Crystal; Space group; Case; Theory; Remark; Principal ¹³C hyperfine coupling constant of smallest magnitude [MHz]; ¹³C hyperfine tensor eigenvalue with the second-largest absolute value [MHz]; A(¹³C) principal value (largest in magnitude) [MHz]; Core spin-polarisation contribution to the ¹³C Fermi contact term [MHz]
4H-SiC; P63mc; Al on Si's site next to interstitial H, 4H polytype, charge -1, spin 1/2, on the quasi-cubic site of Si, about Cs symmetry, nucleus: C with 3 Si at 1.85 to 1.87 Å, 1 Al at 1.99 Å and 1 H at 2.06 Å, 2.06 Å from the atom with the most spin, mean of 2 alike; hybrid DFT (HSE06); this charge is never the stable one; 30.7; 30.8; 46.6; -4.43